DFT results

We ran MACE-MPA-0+D3(BJ) (machine-learned potential) on GeO2 (germanium dioxide) [P6422] and found that its energy of formation is -1.75 eV/atom. As measured, GeO2 (amorphous) has a formation enthalpy of -128.4 kcal/mol (298 K).